Calculated properties

When a neutral vacancy on the Be sublattice in zincblende BePo (32-atom cell, Be-rich) is calculated with rMS-RPBEl (remark: doubtful: it includes the strain energy of another functional's geometry), the ΔE_f is 1.32 eV.
When D022 MoNi3 (I4/mmm) is calculated with MACE-MPA-0 (machine-learned potential) (remark: without LO-TO splitting), the highest-frequency Γ mode without LO–TO splitting is 237 1/cm.
We ran r²SCAN on Mo substituting for Ge in Ni₂Ge (#194) (1 in 12) and found that its density of states N(E) averaged over approximately E_F ± 0.4 eV is 0.577 states/eV per atom.
When neutral antisite Sn on the Mg sublattice in Sn₂Mg (#155) (24-atom cell) is calculated with DFT-LDA (remark: doubtful), the density of states N(E) averaged over approximately E_F ± 0.4 eV is 0.414 states/eV per atom.